We ran r²SCAN+D4 on Y3C2 (P-3m1, No. 164) and found that its bulk modulus B is 58 GPa.
We ran HSE06+D3 on Al2Mg2C2S (R-3m, No. 166) and found that its magnetic moment is 0.00 μB per atom.
We ran r2SCAN meta-GGA on Al2ReSi (P42/mnm, No. 136) and found that its bulk modulus B is 140 GPa.
When ZrSnO4 (Cmmm) (temperature: 300) is calculated with r2SCAN meta-GGA, the c-axis lattice thermal conductivity at 300 K from the Boltzmann transport equation with r2SCAN is 39.45 W/m-K.
When the (11-20) Ru3FeSi4 surface (R-3m, No. 166) (treated as non-magnetic) is calculated with r2SCAN meta-GGA, the work function φ is 4.96 eV.
When Ir3ScB (P63/mmc, No. 194) is calculated with r²SCAN, with independent particles, the extinction coefficient k of the film at 365 nm is 2.75 and the n_film(365 nm) is 2.37.
When WO3 (P31m, No. 157) (treated as non-magnetic) is calculated with r2SCAN meta-GGA, the formation energy is -2.30 eV per atom. Measurements on WO3 (P21/c) find a formation enthalpy of -841 kJ/mol (298 K).
When CuRa (P63/mmc, No. 194) is calculated with r2SCAN meta-GGA, the magnetic moment is 0.00 μB per atom.
When GaGeCN (P3m1) is calculated with r2SCAN meta-GGA, the crystal density is 6.00 g/cm3, the signed distance to the hull of all other phases (positive above) is 211 meV/atom and the E_coh is 4.90 eV per atom.
When CdMg3Sb8 (C222, No. 21) (temperature: 900, bands: hse06, carriers: electrons, doping: 19) is calculated with perturbation theory (r²SCAN), the electronic relative permittivity εel provided to AMSET is 14.4.
When Sr3Ti2SiB6O18 (P-1, No. 2) is calculated with HSE06, on the structure from r²SCAN, the ε∞ (HSE06) is 3.27.
We ran r²SCAN+rVV10 on Th4As5S3 (P4mm, No. 99) and found that its formation energy is -1.67 eV per atom.